Simulation summary

r²SCAN run on intermetallic TaNi5Zn2 (I4/mmm, tetragonal) finished: Zn quadrupolar coupling constant C_Q (absolute value) = 5.70 MHz, highest ν_NQR(Zn) = 1.71 MHz
r²SCAN run on Rb3B6O10Cl (R3m, rhombohedral) finished: volume = 13.8 Å³/atom
r2SCAN+rVV10 shifted to the HSE06 gap run on ordered In0.125Ga0.875Sb (F-43m, cubic) finished: n(0) = 3.76, clamped-ion dielectric permittivity ε(∞) = 14.1, index of refraction n for 589 nm light = 5.28, lowest photon energy with direct absorption coefficient α_dir ≥ 1 μm⁻¹ = 0.69 eV, calculated onset energy in excess of the band gap E_g = 0.07 eV, lowest photon energy with direct absorption coefficient α_dir ≥ 10 μm⁻¹ = 1.92 eV
r²SCAN run on delta′-Ti2N finished: avg. Bader vol. (Ti) = 12.9 Å^3, avg. Bader vol. (N) = 11.9 Å^3
r2SCAN+rVV10 run on MnVTe4 (manganese vanadium telluride) (P2/m, monoclinic) finished: C11 = 70.0 GPa, C12 = 22.4 GPa, C13 = 19.7 GPa, C22 = 69.9 GPa, C23 = 20.0 GPa, C33 = 42.5 GPa
r²SCAN run on Na2CdOTe (P4/mmm, tetragonal) finished: electron band mass = 0.18 m_e
r²SCAN run on TaNb4B6 (Cmmm) finished: reflectivity at 450 nm = 47 %, reflectivity at 550 nm = 51 %, reflectivity at 633 nm = 53 %, reflectivity at 650 nm = 54 %
r²SCAN run on Mg2CoAuN (magnesium cobalt gold nitride) (P4/mmm, tetragonal) finished: Fermi-level DOS projected onto Co 3d orbitals (per eV per Co atom) = 0.54, Fermi-level DOS projected onto Au 5d orbitals (per eV per Au atom) = 0.032, Fermi-level DOS projected onto N 2p orbitals (per eV per N atom) = 0.16
r2SCAN+U shifted to the HSE06 gap run on Li2NiCl4 (lithium nickel chloride) (Cmmm, orthorhombic) finished: n (E ∥ a, λ = 589 nm) = 1.79, n_b(589 nm) = 1.80, refractive index n in the crystallographic c direction at λ = 589 nm = 1.82
r²SCAN run on Mg5Al (P1) finished: bare conduction-electron plasma energy E_p = 6.95 eV, lowest principal unscreened plasma frequency = 6.61 eV, lowest plasmon excitation energy = 11.69 eV, plasmonic quality factor −ε_1/ε_2 at 633 nm = 2.7, solar absorptance of an opaque sample = 11 %, T_vis of a 10 nm film = 20 %
r²SCAN run on intermetallic CaMgPtIn (Cmc21, orthorhombic) finished: calculated band gap = 0.00 eV
r²SCAN run on intermetallic Li17Ag3Sn6 (P31m, trigonal) finished: average partial charge on lithium by Bader partitioning = 0.85 e, average partial charge on silver by Bader partitioning = -0.97 e, average partial charge on tin by Bader partitioning = -1.93 e